Simulation summary

When triclinic MoMgCa2O6 in P-1 (lattice fixed to that of Sr2MgMoO6) is calculated with HSE06, the computed min. direct gap is 3.640 eV and the median optical excitation energy is 8.552 eV.
We ran MS-B86bl on FePd3B4 in Pmm2 (spins up-up-down) and found that its computed energy gap is 0.0 eV.
When trigonal Pb3Cl2Br4 in P-3m1 (lattice fixed to that of Sn3Cl2Br4) is calculated with r²SCAN+rVV10, the median optical excitation energy is 5.953 eV.
We ran HSE06 on monoclinic WPS5 in C2/c and found that its computed energy gap is 0.0 eV.